Computed values

At the PBE+D3(BJ) level, the neutral Va_W defect (site 1 of 3) in MoW3Te8 (No. 6) (simulation box of 24 atoms) shows a mean outward NN displacement Δr around the defect of -0.004 Å and a maximum host-atom displacement of 0.424 Å.
According to PBE, the neutral Co_Cu defect in Li4CuCoO4 (No. 10) (simulation box of 40 atoms) has a mean outward NN displacement Δr around the defect of -0.092 Å and a maximum host-atom displacement of 0.092 Å.